* BiCu3 (#166): PET-OMAD-S (machine-learned potential) (remark: without LO-TO splitting) highest phonon wavenumber at q = 0 (without LO–TO splitting) 245 cm⁻¹
* Ti2TaS2Se4 (#8), (001) in-plane biaxial strain of -1%: HSE06+D3(BJ) calculated band gap E_g 0.00 eV
* Ni4Pt (#87), under biaxial strain of +2.4% in the (001) plane, other dimensions fixed: PBEsol elastic strain energy 19.37 meV/atom, mean in-plane normal stress in the tension-positive convention 10.74 GPa
* AuIr3 (#139): r²SCAN lattice parameter a 3.917 Å, unit-cell parameter c 7.815 Å, theoretical density 21.43 g cm⁻³, average nearest-neighbor distance 2.766 Å, shortest Au nearest-neighbor distance 2.766 Å
* MnAl2B2 (P4/mbm): PBEsol bulk elastic modulus 202 GPa
* hexagonal close-packed Ta: TPSS (remark: doubtful: it includes the strain energy of another functional's geometry) energy per atom referenced to the Pm-3n structure 259.7 meV/atom
* TlInCdGeTe4 (I222): MS2 calculated min. direct gap 0.184 eV
* SnPbSeTe (#99): HSE06 calculated min. direct gap 0.342 eV